DFT results

Within DD-RSH-CAM, a Hg-on-Mg antisite defect in ordered Mg0.5Hg0.5O [R-3m, No. 166] is found to have a charge-state transition level (2+/+) referenced to the VBM of 0.87 eV, a charge-state transition level (2+/+) under the CBM of 3.44 eV, a charge-state transition level (+/0) referenced to the VBM of 1.36 eV and a charge-state transition level (+/0) under the CBM of 2.94 eV. Within r2SCAN+rVV10, TiSnS4 [C2/m, No. 12] is found to have a computed Eg (with SOC) of 0.00 eV. A (110)-oriented surface of orthorhombic perovskite BiInO3 [Pna21, No. 33] (top layer half a layer of Bi, then half a layer of O, half a layer of Bi and 2 O, from the bulk band edges) was studied in HSE06, where its ionisation energy equals 6.12 eV. The (100) surface of cubic perovskite SrNbO3 [Pm-3m] (ending in half a plane of SrO over NbO2) was studied in r2SCAN, where its surface energy equals 1.43 J/m2.